Relaxed structures from a DFT study of Ti on Ga's site at the Ga core of the 30° Shockley partial in GaAs (F-43m)

They can include metastable forms and reference structures, such as a clean host or a free molecule. Learned potentials proposed many of the starting structures, and made any amorphous part.

The defect in the dipole's cell (As288Ga287Ti, net moment 1 μB), relaxed in r2SCAN:
576
Lattice="21.4436 -19.6645 0.9696 20.3312 19.6645 -0.8532 0 0 16.0337" pbc="T T T"
As 12.494 9.403 -0.363
Ga 28.724 10.224 -0.284
As 17.197 6.132 -0.185
As 24.154 6.122 -0.152
Ga 19.518 6.942 -0.152
Ga 26.46 6.937 -0.204
As 19.489 9.395 -0.165
As 26.427 9.388 -0.209
Ga 14.829 10.214 -0.236
Ga 21.805 10.208 -0.159
As 14.851 12.674 -0.209
Ga 24.113 13.478 -0.151
As 21.917 2.851 -0.072
Ga 17.263 3.681 -0.119
Ga 24.222 3.67 -0.097
As 21.804 12.662 -0.124
Ga 17.181 13.494 -0.134
As 24.134 15.932 -0.076
Ga 22.033 0.4 0.046
As 17.24 15.949 -0.044
Ga 19.572 16.78 -0.022
As 12.97 -0.455 0.142
Ga 15.216 0.414 0.053
Ga 26.867 -2.858 0.236
Ga 12.988 -2.916 0.288
As 31.603 -3.631 0.378
Ga 10.73 -6.303 0.472
Ga 31.606 -6.102 0.489
As 10.757 -3.894 0.477
As 8.392 -7.007 0.597
Ga 6.097 -2.901 0.72
Ga 33.948 -2.89 0.788
As 6.135 -0.427 0.86
Ga 3.895 0.441 0.968
As 34.14 -0.475 1.113
As 41.2 -0.422 1.104
Ga 38.902 0.409 1.189
As 4.216 2.883 1.206
Ga 6.577 3.685 1.268
As 6.634 6.142 1.369
Ga 34.503 3.749 1.541
As 34.534 6.194 1.543
Ga 8.979 6.925 1.556
Ga 11.326 10.246 1.615
As 11.427 2.809 1.682
As 32.203 2.991 1.679
As 13.69 6.129 1.72
Ga 29.913 6.996 1.676
As 29.893 9.436 1.696
As 9.581 -0.62 1.765
Ga 13.744 3.674 1.797
Ga 27.682 3.681 1.849
As 27.625 6.137 1.792
Ga 16.019 6.944 1.803
As 16.001 9.4 1.781
As 22.962 9.389 1.841
Ga 18.326 10.216 1.836
Ga 25.272 10.202 1.804
As 25.262 12.653 1.834
As 18.436 2.857 1.909
As 25.386 2.855 1.91
Ga 20.748 3.671 1.92
As 20.682 6.124 1.861
Ga 22.994 6.937 1.853
As 18.336 12.672 1.87
Ga 20.656 13.49 1.89
As 23.228 -0.419 2.048
As 30.118 -0.395 1.989
Ga 25.53 0.403 2.01
As 20.703 15.945 1.973
Ga 23.019 16.775 1.956
As 16.281 -0.414 2.113
Ga 11.765 0.396 2.076
Ga 18.58 0.409 2.069
As 18.719 -16.786 2.228
Ga 21.03 -15.956 2.181
As 21.047 -3.683 2.19
Ga 16.411 -2.866 2.217
Ga 23.36 -2.869 2.191
As 21.104 -13.5 2.255
Ga 16.503 -12.662 2.316
Ga 23.424 -12.684 2.263
As 16.504 -10.212 2.337
As 23.449 -10.226 2.29
Ga 18.813 -9.401 2.292
Ga 25.774 -9.414 2.332
As 25.769 -6.955 2.306
As 18.792 -6.949 2.275
Ga 21.104 -6.136 2.257
As 14.118 -3.702 2.308
As 28.059 -3.676 2.283
Ga 30.383 -2.825 2.321
Ga 14.157 -6.155 2.353
Ga 28.096 -6.135 2.376
Ga 9.555 -3.009 2.409
Ga 32.28 0.647 2.367
As 30.446 -10.264 2.483
Ga 11.878 -9.437 2.47
As 11.862 -6.995 2.497
As 32.789 -6.945 2.53
Ga 7.233 -6.201 2.615
As 7.25 -3.756 2.669
Ga 7.49 0.414 2.746
Ga 35.127 -6.143 2.751
As 35.169 -3.682 2.813
Ga 37.525 -2.834 2.922
As 2.82 -0.425 2.976
Ga 0.533 0.419 3.035
As 37.606 -0.373 3.108
Ti 35.147 0.339 3.28
As 7.794 2.827 3.26
As 35.615 2.858 3.513
Ga 10.169 3.585 3.608
As 10.163 6.07 3.594
Ga 33.384 6.994 3.566
As 12.495 9.402 3.647
Ga 31.084 3.842 3.686
As 31.056 6.258 3.682
Ga 12.493 6.929 3.698
Ga 28.738 10.224 3.72
As 14.929 2.854 3.845
As 28.841 2.867 3.843
As 17.192 6.125 3.824
Ga 26.467 6.948 3.801
As 19.49 9.395 3.841
As 26.433 9.4 3.798
Ga 14.827 10.22 3.771
Ga 21.808 10.211 3.849
As 14.844 12.682 3.795
As 21.921 2.854 3.933
Ga 17.256 3.671 3.893
Ga 24.224 3.671 3.909
As 24.162 6.125 3.854
Ga 19.514 6.94 3.857
As 21.815 12.668 3.881
Ga 17.172 13.502 3.871
Ga 24.129 13.487 3.856
As 24.178 15.946 3.927
Ga 22.068 0.404 4.042
Ga 28.925 0.391 3.978
As 17.216 15.961 3.953
Ga 19.546 16.783 3.984
As 19.772 -0.416 4.064
As 26.643 -0.421 4.055
Ga 15.059 0.41 4.087
As 22.178 -16.783 4.175
Ga 24.506 -15.953 4.185
Ga 17.562 -15.944 4.249
As 17.58 -3.687 4.218
As 24.536 -3.689 4.219
Ga 19.882 -2.867 4.185
As 12.734 -0.434 4.198
As 17.642 -13.488 4.305
As 24.581 -13.498 4.27
Ga 19.951 -12.674 4.268
Ga 26.913 -12.687 4.332
As 19.968 -10.219 4.294
Ga 22.284 -9.406 4.291
As 15.329 -6.96 4.342
As 22.269 -6.952 4.271
Ga 17.633 -6.139 4.28
Ga 24.589 -6.143 4.295
Ga 12.941 -2.883 4.3
Ga 26.854 -2.866 4.252
As 13.051 -10.236 4.441
As 26.948 -10.226 4.351
Ga 15.351 -9.408 4.354
As 29.295 -6.939 4.408
As 31.648 -3.602 4.397
Ga 29.282 -9.412 4.459
Ga 10.671 -6.14 4.489
Ga 31.627 -6.085 4.498
As 10.637 -3.66 4.5
As 8.384 -6.992 4.604
Ga 6.166 -2.902 4.721
As 6.41 -0.438 4.816
Ga 34.019 -2.883 4.853
Ga 4.082 0.416 4.936
Ga 32.323 0.654 4.914
As 41.1 -0.415 5.111
Ga 38.791 0.42 5.152
As 4.245 2.873 5.202
Ga 6.593 3.676 5.26
As 6.645 6.137 5.365
As 34.35 -0.504 5.487
Ga 34.508 3.795 5.495
As 32.231 2.989 5.641
As 34.533 6.226 5.564
Ga 8.985 6.928 5.557
Ga 11.328 10.251 5.623
As 11.386 2.785 5.714
As 13.678 6.112 5.733
Ga 29.907 7.004 5.712
As 29.892 9.442 5.716
Ga 13.724 3.649 5.815
Ga 27.672 3.686 5.832
As 27.62 6.141 5.801
Ga 16.011 6.935 5.811
As 15.998 9.394 5.785
As 22.961 9.387 5.849
Ga 18.324 10.212 5.84
Ga 25.27 10.197 5.814
As 25.257 12.647 5.848
As 30.259 -0.344 5.931
As 18.442 2.857 5.915
As 25.379 2.856 5.92
Ga 20.753 3.671 5.926
As 20.684 6.123 5.867
Ga 22.996 6.935 5.858
As 18.338 12.67 5.868
Ga 20.659 13.491 5.891
Ga 23.025 16.783 5.946
Ga 18.598 0.408 6.041
Ga 25.494 0.403 6.047
As 20.709 15.948 5.963
As 16.306 -0.42 6.06
As 23.202 -0.421 6.074
As 18.707 -16.785 6.225
Ga 21.024 -15.956 6.188
As 21.044 -3.684 6.205
Ga 16.413 -2.871 6.21
Ga 23.355 -2.871 6.204
As 21.099 -13.499 6.263
Ga 16.508 -12.653 6.326
Ga 23.418 -12.676 6.272
As 23.45 -10.219 6.298
Ga 18.814 -9.398 6.305
Ga 25.777 -9.406 6.343
As 18.79 -6.946 6.289
As 25.778 -6.946 6.314
Ga 14.162 -6.159 6.348
Ga 21.102 -6.136 6.27
As 14.12 -3.707 6.286
As 28.08 -3.655 6.288
Ga 30.407 -2.782 6.317
Ga 11.626 0.385 6.272
As 16.506 -10.206 6.353
Ga 11.877 -9.441 6.445
As 11.865 -7 6.439
Ga 28.107 -6.12 6.384
As 30.45 -10.261 6.489
As 32.792 -6.938 6.544
Ga 7.228 -6.214 6.634
Ga 9.522 -3.008 6.625
As 7.224 -3.773 6.714
Ga 35.136 -6.16 6.773
As 35.184 -3.702 6.873
As 2.85 -0.414 6.905
Ga 7.348 0.435 6.944
Ga 37.53 -2.873 6.951
Ga 0.553 0.423 6.974
As 37.716 -0.414 7.205
As 9.515 -0.614 7.254
As 7.756 2.853 7.287
Ga 35.441 0.46 7.446
As 35.594 2.919 7.493
Ga 10.147 3.603 7.63
As 10.154 6.081 7.604
Ga 33.37 7.011 7.584
Ga 31.086 3.729 7.684
As 31.073 6.183 7.682
Ga 12.489 6.931 7.707
As 12.495 9.403 7.654
Ga 28.725 10.223 7.732
As 28.816 2.887 7.843
As 17.198 6.131 7.83
Ga 26.46 6.937 7.814
As 19.489 9.396 7.848
As 26.427 9.388 7.808
Ga 14.832 10.209 7.781
As 14.859 12.668 7.808
Ga 29.017 0.445 7.912
As 14.95 2.852 7.851
As 21.917 2.852 7.945
Ga 17.264 3.681 7.898
Ga 24.222 3.67 7.92
As 24.154 6.122 7.865
Ga 19.518 6.942 7.864
Ga 21.806 10.209 7.857
As 21.803 12.664 7.889
Ga 17.189 13.487 7.879
Ga 24.113 13.478 7.864
As 24.133 15.933 7.937
As 26.714 -0.408 8.031
As 17.252 15.943 7.964
Ga 19.582 16.778 7.992
As 19.73 -0.414 8.082
Ga 15.217 0.414 8.07
Ga 22.033 0.4 8.062
As 22.187 -16.783 8.171
Ga 24.516 -15.956 8.181
As 17.563 -3.682 8.229
As 24.545 -3.683 8.225
Ga 19.869 -2.865 8.194
As 12.97 -0.456 8.16
Ga 17.577 -15.954 8.252
As 17.639 -13.496 8.316
As 24.585 -13.5 8.268
Ga 19.95 -12.679 8.277
Ga 26.92 -12.696 8.333
As 19.97 -10.222 8.303
Ga 22.286 -9.407 8.3
As 22.274 -6.951 8.279
Ga 17.621 -6.135 8.291
Ga 24.594 -6.138 8.301
Ga 12.988 -2.916 8.305
Ga 26.864 -2.857 8.253
As 26.951 -10.231 8.357
Ga 15.338 -9.404 8.366
As 15.313 -6.953 8.355
As 29.296 -6.937 8.416
As 31.647 -3.584 8.406
As 13.027 -10.207 8.456
Ga 29.284 -9.412 8.465
Ga 10.73 -6.303 8.489
Ga 31.625 -6.068 8.507
As 10.757 -3.894 8.494
As 8.392 -7.007 8.613
Ga 6.096 -2.901 8.734
Ga 34.005 -2.809 8.868
As 6.133 -0.426 8.87
Ga 3.892 0.443 8.974
As 41.23 -0.424 9.114
Ga 38.947 0.416 9.175
As 4.216 2.884 9.22
As 34.165 -0.372 9.348
Ga 6.578 3.686 9.283
As 6.635 6.143 9.385
Ga 34.493 3.757 9.538
As 34.527 6.198 9.564
Ga 8.98 6.928 9.572
Ga 11.329 10.251 9.631
As 11.427 2.808 9.699
As 32.195 2.998 9.698
As 13.69 6.127 9.736
Ga 29.911 6.996 9.694
As 29.893 9.436 9.714
As 9.578 -0.62 9.78
Ga 13.744 3.672 9.813
As 27.625 6.134 9.81
Ga 16.02 6.94 9.82
As 16.004 9.394 9.797
Ga 25.271 10.202 9.821
As 18.437 2.857 9.927
As 25.386 2.855 9.929
Ga 20.75 3.672 9.937
Ga 27.683 3.678 9.872
As 20.682 6.124 9.878
Ga 22.995 6.937 9.87
As 22.962 9.39 9.858
Ga 18.328 10.212 9.852
As 18.341 12.667 9.886
As 25.261 12.654 9.851
Ga 20.66 13.487 9.907
As 30.051 -0.408 9.974
Ga 25.53 0.403 10.026
As 20.708 15.942 9.989
Ga 23.024 16.774 9.973
As 16.283 -0.414 10.131
As 23.228 -0.419 10.064
Ga 11.763 0.395 10.092
Ga 18.583 0.409 10.087
As 18.73 -16.785 10.23
Ga 21.04 -15.956 10.193
As 21.045 -3.684 10.207
Ga 16.411 -2.866 10.234
Ga 23.358 -2.87 10.207
As 21.106 -13.5 10.27
Ga 16.5 -12.664 10.334
Ga 23.426 -12.684 10.279
As 23.45 -10.227 10.307
Ga 18.812 -9.402 10.309
Ga 25.774 -9.414 10.349
As 25.768 -6.957 10.322
As 18.791 -6.95 10.292
Ga 21.103 -6.136 10.274
As 14.118 -3.701 10.325
As 28.055 -3.679 10.299
Ga 30.377 -2.822 10.333
As 16.503 -10.214 10.356
Ga 14.157 -6.154 10.372
Ga 28.094 -6.136 10.392
Ga 9.553 -3.008 10.425
Ga 32.171 0.662 10.41
As 30.449 -10.26 10.499
Ga 11.875 -9.433 10.492
As 11.861 -6.992 10.517
As 32.795 -6.937 10.547
Ga 7.233 -6.201 10.632
As 7.248 -3.756 10.685
Ga 35.138 -6.156 10.768
As 35.196 -3.699 10.845
Ga 7.485 0.414 10.761
Ga 37.55 -2.889 10.947
As 2.836 -0.426 10.989
Ga 0.556 0.422 11.05
As 37.801 -0.436 11.158
Ga 35.522 0.366 11.275
As 7.792 2.826 11.276
As 35.621 2.857 11.488
Ga 10.167 3.584 11.624
As 10.162 6.069 11.609
Ga 33.381 6.994 11.588
Ga 31.088 3.848 11.713
As 31.053 6.263 11.702
Ga 12.492 6.927 11.714
As 12.495 9.4 11.662
Ga 28.737 10.223 11.738
As 17.192 6.124 11.842
Ga 26.468 6.947 11.82
As 26.433 9.399 11.816
Ga 14.829 10.21 11.787
As 14.851 12.669 11.811
As 14.929 2.854 11.861
As 28.847 2.86 11.863
Ga 17.256 3.671 11.911
Ga 24.225 3.67 11.928
As 24.162 6.124 11.872
Ga 19.514 6.939 11.875
As 19.49 9.394 11.859
Ga 21.808 10.21 11.867
As 21.815 12.667 11.9
Ga 17.18 13.485 11.894
Ga 24.129 13.487 11.873
As 24.178 15.947 11.946
Ga 28.92 0.379 12.002
As 21.922 2.854 11.952
As 17.233 15.94 11.984
Ga 19.561 16.774 12.008
As 19.777 -0.416 12.082
As 26.635 -0.423 12.076
Ga 15.059 0.41 12.104
Ga 22.074 0.403 12.063
As 22.183 -16.781 12.191
Ga 24.51 -15.953 12.202
As 17.581 -3.687 12.235
As 24.531 -3.693 12.235
Ga 19.883 -2.867 12.202
As 12.733 -0.434 12.215
Ga 17.581 -15.961 12.255
As 17.64 -13.502 12.32
As 24.583 -13.498 12.286
Ga 19.95 -12.682 12.283
Ga 26.914 -12.686 12.349
As 19.965 -10.225 12.311
Ga 22.281 -9.41 12.307
As 22.266 -6.956 12.287
Ga 17.633 -6.139 12.298
Ga 24.586 -6.146 12.31
Ga 12.94 -2.882 12.317
Ga 26.848 -2.869 12.266
As 26.95 -10.225 12.367
Ga 15.351 -9.408 12.372
As 15.329 -6.96 12.36
As 29.298 -6.937 12.422
As 31.661 -3.588 12.408
As 13.05 -10.235 12.461
Ga 29.284 -9.41 12.475
Ga 10.669 -6.138 12.507
Ga 31.629 -6.072 12.512
As 10.635 -3.658 12.518
As 8.383 -6.992 12.622
Ga 6.166 -2.902 12.739
As 6.411 -0.438 12.835
Ga 34.044 -2.852 12.852
Ga 32.263 0.649 12.889
Ga 4.084 0.416 12.957
As 41.162 -0.426 13.14
Ga 38.879 0.415 13.212
As 4.244 2.872 13.221
As 34.388 -0.439 13.274
Ga 6.592 3.675 13.277
As 6.644 6.136 13.382
Ga 34.518 3.754 13.515
As 34.538 6.195 13.569
Ga 8.984 6.925 13.574
Ga 11.327 10.247 13.637
As 11.384 2.785 13.73
As 32.234 2.975 13.661
As 13.677 6.112 13.749
Ga 29.907 7.005 13.733
As 29.891 9.442 13.735
Ga 13.723 3.649 13.831
Ga 27.678 3.681 13.85
As 27.621 6.138 13.819
Ga 16.01 6.934 13.829
As 15.998 9.392 13.805
Ga 25.27 10.197 13.831
As 18.442 2.857 13.932
As 25.383 2.855 13.94
Ga 20.753 3.671 13.944
As 20.684 6.123 13.885
Ga 22.996 6.935 13.875
As 22.961 9.387 13.867
Ga 18.324 10.209 13.86
As 25.256 12.647 13.866
As 18.339 12.665 13.895
Ga 20.66 13.487 13.912
As 30.253 -0.357 13.971
As 20.712 15.943 13.991
Ga 23.028 16.781 13.968
As 16.306 -0.42 14.077
As 23.21 -0.421 14.098
Ga 18.599 0.408 14.058
Ga 25.505 0.402 14.075
As 18.717 -16.786 14.244
Ga 21.031 -15.955 14.208
As 21.044 -3.685 14.222
Ga 16.413 -2.871 14.227
Ga 23.356 -2.872 14.221
As 21.101 -13.5 14.281
Ga 16.507 -12.664 14.341
Ga 23.42 -12.678 14.289
As 23.449 -10.222 14.315
Ga 18.813 -9.402 14.321
As 25.773 -6.951 14.329
As 18.789 -6.95 14.306
Ga 21.102 -6.138 14.287
As 14.12 -3.706 14.302
As 28.07 -3.665 14.3
Ga 30.394 -2.795 14.323
Ga 11.625 0.385 14.289
As 16.505 -10.214 14.368
Ga 25.775 -9.41 14.359
Ga 14.162 -6.159 14.364
Ga 28.101 -6.127 14.396
As 30.449 -10.265 14.505
Ga 11.877 -9.441 14.463
As 11.865 -7 14.456
As 32.787 -6.945 14.557
Ga 9.521 -3.007 14.643
Ga 7.227 -6.213 14.651
As 7.224 -3.773 14.732
Ga 35.132 -6.17 14.779
As 35.183 -3.718 14.86
As 2.861 -0.416 14.934
Ga 37.529 -2.88 14.969
Ga 0.568 0.421 15.016
Ga 7.347 0.434 14.965
As 37.729 -0.422 15.207
As 9.514 -0.613 15.273
Ga 35.445 0.443 15.298
As 7.756 2.853 15.305
As 35.599 2.899 15.513
Ga 10.146 3.603 15.647
As 10.153 6.081 15.622
Ga 33.378 6.996 15.592
Ga 31.095 3.728 15.697
As 31.076 6.181 15.701
Ga 12.488 6.931 15.723
As 14.95 2.852 15.868
As 28.824 2.884 15.862
Ga 29.044 0.442 15.954
As 19.73 -0.415 16.098
As 26.734 -0.408 16.064
As 22.185 -16.784 16.195
Ga 24.514 -15.958 16.202
As 17.563 -3.683 16.245
As 24.547 -3.683 16.243
Ga 19.869 -2.866 16.211
Ga 17.58 -15.963 16.275
As 17.639 -13.502 16.332
As 24.583 -13.503 16.287
Ga 19.949 -12.681 16.295
As 19.969 -10.224 16.32
Ga 22.285 -9.407 16.317
As 22.274 -6.952 16.296
Ga 17.621 -6.136 16.308
Ga 24.595 -6.138 16.318
Ga 26.917 -12.701 16.351
As 26.945 -10.238 16.374
Ga 15.339 -9.407 16.38
As 15.313 -6.955 16.37
As 29.281 -6.955 16.431
As 13.03 -10.217 16.468
Ga 29.276 -9.425 16.482
